Calculated properties

We ran r²SCAN + transition-state theory with r²SCAN vibrations on Al6Re [Cmcm] (off-stoichiometric, +0.2 at.% Re) (remark: this method missed its lab check on diffusion in compounds; a lower path may exist) and found that its diffusion activation energy Q in the b direction at 300 °C for net transport of entire formula units (not tracer diffusion) is 2.52 eV, its log10 Db of whole formula units (Db in cm²/s, net transport along b, not tracer) at 100 °C is -35.6, its log10 Db of whole formula units (Db in cm²/s, net transport along b, not tracer) at 300 °C is -23.7, its log10 Db of whole formula units (Db in cm²/s, net transport along b, not tracer) at 400 °C is -20.4, its D0 for net transport of whole formula units (not tracer), ∥ b is 0.03 cm²/s and its activation volume of the effective mass-transport diffusion coefficient of complete formula units, non-tracer, ∥ b is -0.22 atomic volumes.